Calculated properties

## GaAs (F-43m) at 6.25% Hg occupancy of the Ga site (1.4×10²¹ Hg atoms per cm³), neutral dopants on a regular lattice, r2SCAN cell of the dopant-free crystal, SOC off
TASK on r2SCAN geometries results
remark: not checked against measurements
energy of the conduction valley at L relative to the band edge (undoped host): 0.340 eV
change on doping in the energy of the conduction valley at L relative to the band edge: 0.017 eV

## ZnTe (F-43m) at 6.25% Cl occupancy of the Te site (1.1×10²¹ Cl atoms per cm³), periodically repeated neutral impurity, at the pure host's r2SCAN+rVV10 lattice constants, SOC not included
DFT (r2SCAN) results
remark: not checked against measurements
energy of the conduction valley at L relative to the band edge (undoped host): 0.355 eV
change on doping in the energy of the conduction valley at L relative to the band edge: 0.284 eV

## bulk GaP (F-43m) in which 3.12% of the phosphorus sites are occupied by tellurium (impurity density 7.7×10²⁰ cm⁻³), neutral dopants on a regular lattice, r2SCAN cell of the dopant-free crystal, SOC off
HSE06 on r2SCAN geometries results
remark: not checked against measurements
energy of the conduction valley at L relative to the band edge (undoped host): 0.240 eV
change on doping in the energy of the conduction valley at L relative to the band edge: 0.061 eV
energy of the conduction valley at Γ relative to the band edge (undoped host): 0.508 eV
change on doping in the energy of the conduction valley at Γ relative to the band edge: 0.076 eV

## bulk GaSb (F-43m) in which 3.12% of the gallium sites are occupied by thallium (impurity density 5.5×10²⁰ cm⁻³), periodically repeated neutral impurity, at the pure host's r2SCAN+rVV10 lattice constants, SOC not included
DFT (r2SCAN) results
remark: not checked against measurements
energy of the conduction valley at L relative to the band edge (undoped host): 0.194 eV
change on doping in the energy of the conduction valley at L relative to the band edge: -0.003 eV
energy of the conduction valley at 0.81 of the way from Γ to X relative to the band edge (undoped host): 0.557 eV
change on doping in the energy of the conduction valley at 0.81 of the way from Γ to X relative to the band edge: -0.002 eV

## bulk AlSb (F-43m) in which 3.12% of the antimony sites are occupied by tellurium (impurity density 5.4×10²⁰ cm⁻³), periodically repeated neutral impurity, at the pure host's r2SCAN+rVV10 lattice constants, SOC not included
LAK on r2SCAN geometries results
remark: not checked against measurements
energy of the conduction valley at L relative to the band edge (undoped host): 0.216 eV
change on doping in the energy of the conduction valley at L relative to the band edge: 0.005 eV
energy of the conduction valley at Γ relative to the band edge (undoped host): 0.706 eV
change on doping in the energy of the conduction valley at Γ relative to the band edge: -0.032 eV

## bulk SiGe (F-43m) in which 3.12% of the germanium sites are occupied by selenium (impurity density 7.3×10²⁰ cm⁻³), chemically ordered alloy, periodic neutral impurities, r2SCAN lattice of the undoped host, spin-orbit coupling neglected
DFT (r2SCAN) results
remark: not checked against measurements; its carriers are neither clearly free nor bound
energy of the conduction valley at L relative to the band edge (undoped host): 0.421 eV